First-principles data

HSE run on HfGe (space group Pnma, orthorhombic) finished: formation enthalpy = -0.72 eV/atom